DFT results

## V5Si3 in I4/mcm
r2SCAN+rVV10//rev-vdW-DF2 results
Δ_fH at T = 298 K within the harmonic approximation: -0.634 eV per atom

## reaction WCl2Br2(g) → WCl2Br(g) + Br(g)
CCSD(T)//ωB97X-D3(BJ) results
remark: not checked against measurements
D_0: 3.15 eV